4H-SiC, F-C pair (FC–CSi), on the hexagonal site of Si and the quasi-cubic site of C, and after taking an electron on the hexagonal site of C and the hexagonal site of Si, net spin 1 μB at charge -2 and 0 μB at charge -3, in a metastable form at charge -3
functional: r2SCAN
remark: one charge is never the lowest (negative U); one charge would lose its carrier to a band
mass-weighted displacement ΔQ between charge states -2 and -3: 1.39 amu^½ Å
largest atomic displacement between the -2 and -3 charge states: 0.25 Å

alpha-Al2O3 [R-3c, #167], Pt dopant on an Al site (PtAl), net spin 0 μB at charge +1 and 1 μB at charge 0
functional: DD-r2SCAN
mass-weighted displacement ΔQ between charge states +1 and 0: 1.69 amu^½ Å
largest atomic displacement between the +1 and 0 charge states: 0.20 Å

O vacancy near the interface of amorphous Al2O3 on the (001) surface of bixbyite In2O3, 0.0 Å into the amorphous Al2O3 from interface 2, at a site bonded to 2 Al + 2 In
functional: HSE06
remark: one site in one model; one charge is only metastable; the defect moves or rebonds away from this site; includes a wider rearrangement of the stack; not converged with the cell's size; a lower structure may be missing; this method missed its lab check; includes rebonding
mass-weighted displacement ΔQ between charge states +2 and 0: 21.3 amu^½ Å

missing Si atom close to the Si2N2O/Si(001) heterointerface, 5.2 Å into the Si from interface 1, at a site bonded to 4 Si
functional: HSE06
remark: one site in one model; one charge is only metastable; this method missed its lab check; includes rebonding
mass-weighted displacement ΔQ between charge states +2 and 0: 10.7 amu^½ Å

rutile GeO2, vanadium dopant on a Ge site, net spin 0 μB at charge +1 and 1 μB at charge 0
functional: HISS
mass-weighted displacement ΔQ between charge states +1 and 0: 2.34 amu^½ Å
largest atomic displacement between the +1 and 0 charge states: 0.13 Å

oxygen interstitial close to the amorphous Al2O3/amorphous In3GaZn2O8 interface, 2.8 Å into the amorphous In3GaZn2O8 from interface 1, bonded to 1 In + 1 O + 1 Zn at charge +2, bonded to 1 Al + 2 In + 1 Zn at charge -2
functional: HSE06
remark: one site in one model; the glass itself may hold the carrier; not converged with the cell's size; its depth differs with its charge; this method missed its lab check; includes rebonding
mass-weighted displacement ΔQ between charge states 0 and -2: 25.9 amu^½ Å

CuAu-type GaInAs2, As antisite on the Ga site (AsGa), net spin 0 μB at charge +2 and 1 μB at charge +1
functional: r2SCAN
mass-weighted displacement ΔQ between charge states +2 and +1: 2.07 amu^½ Å
largest atomic displacement between the +2 and +1 charge states: 0.10 Å

monoclinic ZrO2 [P2_1/c, #14], Se dopant on an O site (SeO), on the O site with 4 Zr neighbours at a mean 2.21 Å, net spin 1 μB at charge +5 and 0 μB at charge +4
functional: r2SCAN
remark: it has rearranged away from the named sites; one charge is never the lowest (negative U); an unsure charge correction; one charge would lose its carrier to a band
mass-weighted displacement ΔQ between charge states +5 and +4: 1.91 amu^½ Å
largest atomic displacement between the +5 and +4 charge states: 0.11 Å

beta-Si3N4, O-P pair (O_{i}–P_{Si}), net spin 1 μB at charge -2 and 0 μB at charge -3, in a metastable form at charge -2
functional: r2SCAN
remark: it has rearranged away from the named sites; one charge is never the lowest (negative U)
mass-weighted displacement ΔQ between charge states -2 and -3: 1.76 amu^½ Å
largest atomic displacement between the -2 and -3 charge states: 0.28 Å

ZB InP, Bi dopant on an In site (BiIn), net spin 1 μB at charge +1 and 0 μB at charge 0
functional: r2SCAN
mass-weighted displacement ΔQ between charge states +1 and 0: 1.43 amu^½ Å
largest atomic displacement between the +1 and 0 charge states: 0.06 Å

α-quartz SiO2 [P3221], P on Si's site next to interstitial O, net spin 1 μB at charge 0 and 0 μB at charge -1, in a metastable form at charge 0
functional: HISS
mass-weighted displacement ΔQ between charge states 0 and -1: 4.60 amu^½ Å
largest atomic displacement between the 0 and -1 charge states: 0.62 Å

diamond-cubic Ge [Fd-3m], N on Ge's site next to Sn on Ge's site, net spin 0 μB at charge +1 and 1 μB at charge 0
functional: r2SCAN
remark: depends on the cell's size
mass-weighted displacement ΔQ between charge states +1 and 0: 0.82 amu^½ Å
largest atomic displacement between the +1 and 0 charge states: 0.02 Å

zinc-blende GaP [F-43m], interstitial H, net spin 1 μB at charge 0 and 0 μB at charge -1, in a metastable form at charge 0
functional: HSE06
remark: one charge is never the lowest (negative U)
mass-weighted displacement ΔQ between charge states 0 and -1: 4.60 amu^½ Å
largest atomic displacement between the 0 and -1 charge states: 0.49 Å

monoclinic ZnGaInO4 [P2/m, #10], O-Ga pair (O_{i}–Ga_{Zn}), with its cations ordered, net spin 1 μB at charge 0 and 0 μB at charge -1
functional: HSE06
remark: one charge is never the lowest (negative U)
mass-weighted displacement ΔQ between charge states 0 and -1: 4.26 amu^½ Å
largest atomic displacement between the 0 and -1 charge states: 0.34 Å

rutile TiO2, Mo dopant on a Ti site (MoTi), net spin 0 μB at charge +2 and 1 μB at charge +1
functional: HISS
remark: depends on the cell's size
mass-weighted displacement ΔQ between charge states +2 and +1: 2.79 amu^½ Å
largest atomic displacement between the +2 and +1 charge states: 0.14 Å

cubic Y2O3, Y vacancy (VY), on the Y site with 6 O neighbours at a mean 2.28 Å, net spin 0 μB at charge -1 and 1 μB at charge -2, in a metastable form at charge -2
functional: HSE06
remark: one charge is never the lowest (negative U)
mass-weighted displacement ΔQ between charge states -1 and -2: 6.60 amu^½ Å
largest atomic displacement between the -1 and -2 charge states: 1.00 Å